Computed values

Compound	Symmetry	Case	Theory	off-diagonal share of the lattice thermal conductivity at 300 K in an MLIP-based BTE calculation [%]	Fractional four-phonon scattering rate Γ_4/Γ_tot of heat-carrying phonons at 300 K from the Boltzmann transport equation (BTE) using an ML interatomic potential [%]	Phonon MFP at 50% of cumulative κ_L at 300 K from the Boltzmann transport equation with an MLIP [nm]	MLIP lattice thermal conductivity in the a direction at 300 K from the phonon BTE [W/m-K]	MLIP-based phonon thermal conductivity in the b direction at 300 K from Boltzmann transport theory [W/m-K]	Lattice thermal conductivity κ_L in the c direction at 300 K from the phonon BTE with a machine learning interatomic potential [W/m-K]
LuCu₆ScIn₄O₁₂	P3̄1m	temperature: 300, grain: 50	Boltzmann equation in PET-MAD, on a structure that the potential relaxed and DFT didn't	3.95	9.9	98.5	10.36	10.36	10.19
YScB₂O₆	R3̄	temperature: 300	Boltzmann equation in PET-MAD, on a structure that the potential relaxed and DFT didn't	5.11	6.1	29.8	7.86	7.86	8.61
AlSnO₃	P3̄1m	temperature: 300	Boltzmann equation in PET-MAD, on a structure that the potential relaxed and DFT didn't	2.86	3.2	174.4	19.37	19.37	13.04
MgNb₆O₁₆	P1	temperature: 300	Boltzmann equation in PET-MAD, on a structure that the potential relaxed and DFT didn't	27.65	4.1	13.3	3.71	4.00	3.17